| formula | symmetry | system | method | remark | result |
|---|---|---|---|---|---|
| OH/H2O-terminated AlN(0001) (3:1 ratio, all surface Al atoms capped) | - | band of the Al-O stretch of OH bonded to Al (mixed with the bend of OH bonded to Al; motion of the slab's own bonds; the higher in wavenumber of 2 such; 2 modes per cell), lateral cell size 1.0 nm² | rev-vdW-DF2 | not checked against measurements; the slab has an unscreened polarization field | infrared intensity (per cell, field normal to the surface) 60 km/mol |
| amorphous gallium zinc oxide with an atomic Ga:Zn ratio of 1:1 | - | O atom (bonded to 1 Ga and 2 Zn; 3.29 Å from the defect) at interstitial H (charge -1; as a hydroxyl; nearest metals Ga at 2.4 Å, Ga at 2.6 Å, Zn at 2.7 Å, Ga at 2.8 Å and Ga at 2.8 Å) | HSE06 on r²SCAN geometries | such values missed their lab check; a learned potential made the glass; metals trap two of the electrons | quadrupole coupling C_Q of ¹⁷O 6.56 MHz |
| unmodified silver (111) | - | ordered monolayer of the carboxylic acid C12H22O2 (R-COOH → RCOO* + ½ H2, R = undec-10-enyl), areal density 3.97 nm⁻², 2-molecule supercell | rev-vdW-DF2 | this kind of calculation missed its lab check | monolayer thickness (from the uncoated surface's top atom to the molecules', not counting H) 12.2 Å |
| cubic Y2O3 | Ia-3 | vanadium (V, which isn't a vacancy) on Y's site, in its lowest form at each charge | DD-r²SCAN | the supercell may bias an open shell's anisotropy; not checked against measurements | lowest principal value of the elastic dipole (positive if it expands the crystal) (charge 0) -13.0 eV; middle principal value of the elastic dipole (positive if it expands the crystal) (charge 0) -13.0 eV; highest principal value of the elastic dipole (positive if it expands the crystal) (charge 0) -10.0 eV |
| Pt(111) (clean surface) | - | O atom (bonded to H and C, and to Pt of the surface) of intact adsorbed EtOH, surface coverage 0.94 nm⁻² | RPBE ΔSCF on r²SCAN+rVV10 geometries | - | core-level O 1s binding energy (from the Fermi level, calibrated to one measured line) 532.26 eV |
| a shorted capacitor of wurtzite GaN (0001) between V(110) electrodes | - | 8 cation planes thick, bcc V strained to fit the film, single domain | PBEsol on r²SCAN+rVV10 geometries | not checked against measurements; an interface reacted; a band edge is near the Fermi level in r2SCAN+rVV10, so carriers may spill into the film | out-of-plane electric field in the film (negative if it opposes the polarization) 5.8 MV/cm |
| amorphous phase of In-Ga-Zn-O with 3:2:1 cation stoichiometry | - | In atom (bonded to 6 O at 2.09 to 2.36 Å) (the higher in coupling of 2 such), undefected host, quenched structure no. 5 | r²SCAN with semicore states | such values missed their lab check, which had only other elements; a learned potential made the glass | quadrupole coupling C_Q of ¹¹⁵In -221 MHz |
| alpha-quartz silicon dioxide | - | S_O–H_i center, net spin moment: 1 μB for charge +2, 0 μB for charge +1, metastable defect configuration for charge +1 | r2SCAN | the same atoms are lower as another defect; the pair isn't bound at some charges; one charge would lose its carrier to a band | mass-weighted displacement ΔQ between the charge states (+2/+1) 2.62 amu^½ Å; largest displacement of an atom between the charge states (+2/+1) 0.22 Å |
| monoclinic ZrO2 | P21/c | As on O's site, on the O site with 3 Zr neighbours at a mean 2.09 Å, net spin 0 μB at charge +7 and 1 μB at charge +6 | HSE06 | it has rearranged away from the named sites; one charge is never the lowest (negative U); an unsure charge correction; the carrier changes its orbital on the way; one vibration describes it poorly; the host also self-traps holes; such barriers missed their lab check, and real ones can be far lower | classical capture barrier from the configuration-coordinate curves (hole capture at charge +6) 0.01 eV; Marcus capture barrier (hole capture at charge +6) 0.01 eV |
| unmodified tungsten (110) | - | ordered monolayer of the thiol C18H38S (R-SH → RS* + ½ H2, R = octadecyl) | rev-vdW-DF2 | this kind of calculation missed its lab check | packing density with the lowest energy per molecule (out of 3.54, 4.04 and 4.72) 3.54 molecules/nm² |
| monoclinic HfO2 | P21/c | Sc on Hf's site next to interstitial Cu, net spin 0 μB at charge 0 and 1 μB at charge -1, in a metastable form at charge 0 | HSE06 | one charge is never the lowest (negative U); from an extrapolated curve; such barriers missed their lab check, and real ones can be far lower | classical capture barrier from the configuration-coordinate curves (electron capture at charge 0) 0.07 eV; Marcus capture barrier (electron capture at charge 0) 0.07 eV |
| indium(III) phosphide | - | Be_In–P_In center, charge state +1 | r2SCAN | - | Bader charge of In (one atom 6.2 Å from the defect's centre) 0.82 e |